Calculated properties

At the hybrid DFT (HSE06) level, Nb(Cu) in chalcopyrite copper aluminium ditelluride (sublattice concentration 1/8) shows a calculated widest gap near the Fermi level of 0.316 eV, a calculated gap between filled and empty levels of 0.287 eV, a net spin moment of the cell of 4 μB and a largest spin moment on one atom of 2.197 μB. When undoped CuAlTe2 (chalcopyrite, I-42d) is measured, the band gap is 2.06 eV (300 K). According to DFT (PBEsol), the (010) facet of Mg3Ag3Zn2 [Immm] (11.2 Å thick film) has a calculated band gap of 0.00 eV. According to SG4, neutral Pt(Zr) in Zr2PtPdGa2 [P-6m2] (relative to the pure elements, supercell of 36 atoms) (remark: doubtful: it includes the strain energy of another functional's geometry) has a formation energy of 1.18 eV. At the HSEsol level, Ta2Mn3Au [P63/mmc] shows a density of states within about 0.4 eV of the Fermi level of 0.528 states/eV per atom.